Calculations on SiH2I adsorbed on Co/Si-terminated CoSi2(110) with RPBE//rev-vdW-DF2 (remark: the same calculation in rev-vdW-DF2 missed its lab check) yield a formation energy (against SiH4(g), HI(g) and H2(g)) of -1.17 eV.